Calculated properties

crystal; symmetry; system; theory; result
DyNi₂Ge₂; I4/mmm, no. 139; -; DFT-r2SCAN; "electronic DOS in a window of about ±0.4 eV centered on the Fermi energy 0.872 states/eV per atom; spin polarization ratio near the Fermi energy -30.73 %; maximum spin magnetic moment on a single atom 4.686 μ_B"
Ba5LaO6; C2/m; neutral Ba vacancy (site 1 of 3), 36-atom cell; DFT-r2SCAN; electronic DOS in a window of about ±0.4 eV centered on the Fermi energy 0.125 states/eV per atom
Rh₄NiIn₅; P4/mmm, no. 123; -; DFT-r2SCAN; electronic DOS in a window of about ±0.4 eV centered on the Fermi energy 0.431 states/eV per atom
ZrNiGe₂; P4/nmm, no. 129; substitutional Ti impurity at the Zr site, 1 in 8; HISS; electronic DOS in a window of about ±0.4 eV centered on the Fermi energy 0.404 states/eV per atom
TiAuIn₂; P4/mmm, no. 123; -; DFT (LDA); electronic DOS in a window of about ±0.4 eV centered on the Fermi energy 0.568 states/eV per atom
WMo5N6; R32; Zr substituting for Mo (site 1 of 3), 1 in 20; r²SCAN+SOC; electronic DOS in a window of about ±0.4 eV centered on the Fermi energy 0.532 states/eV per atom
Zr₃AlO; Cmcm, no. 63; -; HSE12s; electronic DOS in a window of about ±0.4 eV centered on the Fermi energy 0.450 states/eV per atom
TaW₂MoSe₈; Cm, no. 8; substitutional Te impurity at the Se site (site 8 of 8), 12.5% Te; r²SCAN+D3(BJ); electronic DOS in a window of about ±0.4 eV centered on the Fermi energy 0.240 states/eV per atom